{"formula": "amorphous In-Ga oxide (In:Ga = 1:5)", "case": "Ga atom (bonded to 4 O; 3.00 Å from the defect) at interstitial H (charge -1; as H on metal; nearest metals Ga at 1.6 Å, Ga at 2.3 Å, Ga at 2.4 Å, Ga at 2.8 Å and Ga at 3.0 Å)", "xc": "DFT (r2SCAN)", "remark": "not checked against measurements; a learned potential made the glass; usually not the lowest form at this charge; without the cell's charged background, about 0.2 eV higher per unit of positive charge; with the core hole its sign may differ", "initial-state gallium 1s core-electron binding energy minus its mean value in the film without defects [eV]": -0.48, "Ga 1s binding energy shift in the initial-state approximation, relative to the same atom without the defect [eV]": -0.04}